According to r²SCAN, an O atom (neighbours Ga at 1.82 Å (which has 5 O), Ga at 1.84 Å (4 O), Ga at 1.89 Å (4 O); 3.07 Å from the defect) at an O vacancy (charge +2; the missing O was bonded to 3 Ga; nearest metals Ga at 2.2 Å, Ga at 2.4 Å, Ga at 2.7 Å, Ga at 3.4 Å and Ga at 3.5 Å) in amorphous Ga2O3 (remark: not checked against measurements; a learned potential made the glass; without the cell's charged background, about 0.2 eV higher per unit of positive charge; with the core hole its sign may differ) has an initial-state contribution to the O 1s binding energy shift from the average over O atoms in the defect-free film of 0.18 eV and an initial-state chemical shift of the O 1s XPS binding energy from the same atom's defect-free value of 0.38 eV.

At the r²SCAN level, an O atom (bonded to 1 In and 2 Ga; 3.16 Å from the defect) at an O vacancy (charge +2; the missing O was bonded to 2 Ga and 1 Zn; nearest metals Ga at 2.2 Å, Zn at 2.3 Å, Ga at 2.6 Å, Zn at 3.0 Å and Ga at 3.3 Å) in a-InGaZnO4 at a low density of 5.24 g/cm³ (remark: not checked against measurements; a learned potential made the glass; the structure isn't a minimum in HSE06; includes a lasting rearrangement of the glass; without the cell's charged background, about 0.2 eV higher per unit of positive charge; with the core hole its sign may differ) shows an initial-state contribution to the O 1s binding energy shift from the average over O atoms in the defect-free film of 0.41 eV and an initial-state chemical shift of the O 1s XPS binding energy from the same atom's defect-free value of -0.31 eV.